Computed values

According to rev-vdW-DF2, the reaction Ru(acac)3* → Ru(CH3C(O)CHC(CH2)O)(acac)2* + H* on Ru(0001) precovered with 3.8 NH per nm² (1.59 nm² cell, acac: acetylacetonate) has a C-H distance in the transition state (breaking bond) of 1.42 Å, a magnitude of the transition state's imaginary frequency (rigid slab) of 799 cm-1, a net Bader charge on the adsorbate in the transition state of -1.27 e and a zero-point correction to the forward barrier of -0.16 eV.